Calculated properties

According to r²SCAN+rVV10, Ba2Pd3AgSb4 (P-4m2) has a states at the Fermi level of 0.43 per eV per atom.

At the r²SCAN level, hilgenstockite (tetracalcium phosphate) shows an electron density of states mass of 0.56 m_e, an effective density of conduction states at 300 K of 1.1e+19 per cm³, a distance to the next conduction band of 0.77 eV, a hole mass of 27 m_e, a hole density of states mass of 17 m_e and an effective density of valence states at 300 K of 1.8e+21 per cm³.

At the r²SCAN+SOC level, C$_{18}$H$_{28}$F$_{6}$O$_{6}$Zn (P$\bar{1}$) shows a valence spin splitting of 0.00 meV, a valence spin splitting coefficient α of 0.00 eV Å, a conduction spin splitting of 0.00 meV and a conduction spin splitting coefficient α of 0.00 eV Å.

According to r²SCAN+rVV10, NaCuMnTe$_{3}$ (sodium copper manganese telluride) (P2$_{1}$/m) has a states at Fermi level with spin-orbit coupling of 0.35 per eV per atom.

According to r²SCAN, La2MgZn (P4/mmm) has a field gradient Vzz (La) of 1.15 ×10²¹ V/m², a field gradient's asymmetry (La) of 0.00, a quadrupole coupling size (La) of 5.75 MHz, a highest NQR line (La) of 1.23 MHz, a field gradient Vzz (Mg) of 0.23 ×10²¹ V/m² and a field gradient's asymmetry (Mg) of 0.00.

At the r²SCAN+rVV10 level, La$_{6}$SbAs$_{2}$Te$_{3}$ (C2/m) shows a states at the Fermi level per eV per atom of its element (Te 5s) of 0.002 and a states at the Fermi level per eV per atom of its element (Te 5p) of 0.067.

According to r²SCAN+U, CrNbVO6 (P42nm) has a density of 5.13 g/cm³.

According to r²SCAN, Sr$_{2}$PtRhN$_{2}$ (strontium platinum rhodium nitride) (Pmmm) has a bulk modulus of 108 GPa.